Computed values

r²SCAN predicts that LuPd2Si [Pnma, no. 62] has an average volume per atom of 16.9 Å3/atom.
r2SCAN+rVV10 gives MgGeN2 [I-42d, no. 122] a shear modulus of 86 GPa and an elastic modulus of 220 GPa.
r2SCAN+rVV10 gives the (0001) surface plane of Dy2GeBr2 [P-3m1, no. 164] (remark: 4f levels left out) an ionization potential (IP) of 4.65 eV.
r²SCAN gives Ca3Cu3Ga8 [Immm, no. 71] a calculated band gap Eg of 0.00 eV.
r2SCAN0 gives Ag2GaBS4 [I-4, no. 82] a formation energy per atom of -0.56 eV atom⁻¹.
r2SCAN+U gives Mn3TeO6 [R-3] a ρ_calc of 5.28 g cm⁻³ and an energy above the convex hull of competing phases of 9 meV atom⁻¹. In experiments on it, the density is 5.19 g/cm³ (Mg3TeO6 type, pycnometry).
r²SCAN gives ZrMo7 [Im-3m, no. 229] a ρ_calc of 9.77 g cm⁻³, an energy above the convex hull of competing phases of 52 meV atom⁻¹, a cohesive energy per atom of 5.63 eV atom⁻¹ and a density of states at the Fermi level of 0.50 per eV per atom.
HSE06 predicts that CdZn3Se4 [Pmn21, no. 31] has a magnetic moment per atom of 0.00 μ_B/atom.
r2SCAN+U predicts that YCr(BO3)2 [R-3, no. 148] has a ρ_calc of 4.21 g cm⁻³ and an energy above the convex hull of competing phases of 14 meV atom⁻¹.
r²SCAN gives MoIr7 [Fm-3m, no. 225] a magnetic moment per atom of 0.00 μ_B/atom.
r2SCAN+rVV10 gives PbGe3Te4 [R3m] an average volume per atom of 30.1 Å3/atom.
Boltzmann equation in PBEsol gives LiZn2AlSe4 [I-42m] (temperature: 300) a directionally averaged lattice thermal conductivity κl at 300 K from the phonon BTE with PBEsol force constants of 9.11 W/mK, a phonon thermal conductivity κph in the direction where it is lowest, from the Boltzmann equation with the PBEsol functional at 300 K of 8.79 W/mK, a κL,max/κL,min at 300 K from the PBEsol phonon BTE of 1.11, a mean relative phonon linewidth at 300 K (BTE, PBEsol) of 0.92 % and a coherence fraction κC/κL at 300 K (PBEsol, BTE) of 0.97 %.